First-principles data

formula  symmetry  case  theory  result
Sn1 Ti2  P63/mmc  Zn atom occupying a Sn lattice site (Zn(Sn)), 1 of 12 replaced  r2SCAN  electronic DOS in a window of about ±0.4 eV centered on the Fermi energy 0.829 states/eV per atom
kotulskite (PdTe)  P63/mmc  -  LDA  electronic DOS in a window of about ±0.4 eV centered on the Fermi energy 0.525 states/eV per atom
Au2 Pd3 Pt1 Zn2  I4mm  -  HSE03+SOC  electronic DOS in a window of about ±0.4 eV centered on the Fermi energy 0.247 states/eV per atom
C2 Hf2 N3 Zr3  Cm  neutral vacant N site (Va(N)) (site 2 of 3), 30 atoms per supercell  r2SCAN  electronic DOS in a window of about ±0.4 eV centered on the Fermi energy 0.261 states/eV per atom
Ag3 Au1 Ba8  R-3m  neutral vacant Ag site (Va(Ag)), 24 atoms per supercell  HSE06  electronic DOS in a window of about ±0.4 eV centered on the Fermi energy 0.941 states/eV per atom
Pd1 Pt1 Ti1  Pnma  Zr atom occupying a Ti lattice site (Zr(Ti)), 1 of 8 replaced  HISS  electronic DOS in a window of about ±0.4 eV centered on the Fermi energy 0.387 states/eV per atom
C1 Si1 Ta1 V1  P-3m1  O atom occupying a C lattice site (O(C)) (next to 6 V), 1 of 8 replaced  HSE06  electronic DOS in a window of about ±0.4 eV centered on the Fermi energy 0.312 states/eV per atom
C1 Hf3 N2 Zr1  R3m  O atom occupying a N lattice site (O(N)) (next to 6 Hf), 1 of 8 replaced  HSEsol  electronic DOS in a window of about ±0.4 eV centered on the Fermi energy 0.378 states/eV per atom
Ga4 Pd1 Pt3 Y2  C222  Zn atom occupying a Ga lattice site (Zn(Ga)) (site 2 of 3), 1 of 12 replaced  LDA  electronic DOS in a window of about ±0.4 eV centered on the Fermi energy 0.550 states/eV per atom
TbRuGa3  Pm-3m  -  PBEsol  electronic DOS in a window of about ±0.4 eV centered on the Fermi energy 1.225 states/eV per atom; spin polarization around the Fermi energy -68.00 %; largest single-site spin moment (m_max) 5.904 μ_B
In3 Mg1 Pd3  R-3m  neutral vacant In site (Va(In)), 28 atoms per supercell  HSE06  electronic DOS in a window of about ±0.4 eV centered on the Fermi energy 0.338 states/eV per atom
Al3 Ta2 Zn3  Pmmm  -  HISS  electronic DOS in a window of about ±0.4 eV centered on the Fermi energy 0.228 states/eV per atom
Ir1 Ni2  I4/mmm  -  WC  electronic DOS in a window of about ±0.4 eV centered on the Fermi energy 1.667 states/eV per atom
Ga1 Ge4 Pd3 Sr2  C222  -  r2SCAN  electronic DOS in a window of about ±0.4 eV centered on the Fermi energy 0.397 states/eV per atom
Co4 In3 Ru1  P4/mmm  -  PBEsol  electronic DOS in a window of about ±0.4 eV centered on the Fermi energy 0.995 states/eV per atom; spin polarization around the Fermi energy -25.86 %; largest single-site spin moment (m_max) 1.383 μ_B
I1 N2 Sr2  C2/c  -  r²SCAN+D3(BJ)  electronic DOS in a window of about ±0.4 eV centered on the Fermi energy 0.401 states/eV per atom
palladium silicide (Pd2Si)  Fm-3m  -  PBEsol  electronic DOS in a window of about ±0.4 eV centered on the Fermi energy 0.475 states/eV per atom
cubic CoPt3  Pm-3m  sodium atom occupying a cobalt lattice site, 1/8 substitution  HSE06  electronic DOS in a window of about ±0.4 eV centered on the Fermi energy 0.571 states/eV per atom; spin polarization around the Fermi energy -2.86 %; net spin magnetic moment per cell 22.77 μ_B; largest single-site spin moment (m_max) 2.541 μ_B
Au2 Ga2 Hf1 La1  Amm2  -  rMS-RPBEl  electronic DOS in a window of about ±0.4 eV centered on the Fermi energy 0.592 states/eV per atom
V2MoO6  P42/mnm  -  HSE06  electronic DOS in a window of about ±0.4 eV centered on the Fermi energy 0.441 states/eV per atom
N2 O1 Ti6  P-31m  Bi atom occupying a Ti lattice site (Bi(Ti)), with 16.7% bismuth  HSE06  electronic DOS in a window of about ±0.4 eV centered on the Fermi energy 0.291 states/eV per atom
CaPd2GaGe  P4/nmm  neutral Ga interstitial, 30-atom cell  r2SCAN  electronic DOS in a window of about ±0.4 eV centered on the Fermi energy 0.453 states/eV per atom
silver indium selenide (AgInSe2)  R-3m  Cd atom occupying an In lattice site (Cd(In)), 1 of 7 replaced  r2SCAN  electronic DOS in a window of about ±0.4 eV centered on the Fermi energy 0.353 states/eV per atom
Pt5 Rh1 Y2  Pbam  neutral vacant Pt site (Va(Pt)) (site 2 of 3), 32 atoms per supercell  r2SCAN  electronic DOS in a window of about ±0.4 eV centered on the Fermi energy 0.732 states/eV per atom
Co1 La1 Mn1 O7 Sr2  I4mm  -  HSE06  electronic DOS in a window of about ±0.4 eV centered on the Fermi energy 0.141 states/eV per atom; spin polarization around the Fermi energy -0.96 %; largest single-site spin moment (m_max) 2.665 μ_B
Fe2 Ni3 Pt3  Pmmm  -  r2SCAN  electronic DOS in a window of about ±0.4 eV centered on the Fermi energy 0.617 states/eV per atom; spin polarization around the Fermi energy -58.75 %; largest single-site spin moment (m_max) 3.434 μ_B
MgNiSn2  Cmmm  Fe substituting for Ni, 1 in 9  r2SCAN  electronic DOS in a window of about ±0.4 eV centered on the Fermi energy 0.354 states/eV per atom; spin polarization around the Fermi energy -3.88 %; net spin magnetic moment per cell 2.281 μ_B; largest single-site spin moment (m_max) 2.365 μ_B
Pb2CdS2Se  I4/mmm  Bi substituting for Pb, 1 in 10  optB88-vdW  electronic DOS in a window of about ±0.4 eV centered on the Fermi energy 0.156 states/eV per atom
NbTi5O12  C2/m  neutral O vacancy (site 1 of 5), 36-atom cell  GFN1-xTB (tight binding)  electronic DOS in a window of about ±0.4 eV centered on the Fermi energy 0.681 states/eV per atom
Ca1 Pd1 Pt8 Sr2  C2/m  -  r2SCAN  electronic DOS in a window of about ±0.4 eV centered on the Fermi energy 0.580 states/eV per atom
Ag2 Au1 Ge1 Se4  I-4  Cd atom occupying an Ag lattice site (Cd(Ag)) (site 2 of 2), 1 of 8 replaced  AM05  electronic DOS in a window of about ±0.4 eV centered on the Fermi energy 0.467 states/eV per atom
Ba3 Ca1 Sr3  P63/m  -  r²SCAN+SOC  electronic DOS in a window of about ±0.4 eV centered on the Fermi energy 1.480 states/eV per atom